Computed values

PET-MAD-S 1.6 (machine-learned potential) run on Cs2CaI2Cl2 in I4/mmm (remark: doubtful: the cell and its end members may not have kept one structure) finished: mixing enthalpy with respect to I4/mmm Cs2CaI4 and I4/mmm Cs2CaCl4 = 77.73 meV per atom